{"compound": "orthorhombic YLaCu", "space_group": "Cmcm", "method": "HSE12", "volume [Å³/atom]": 29}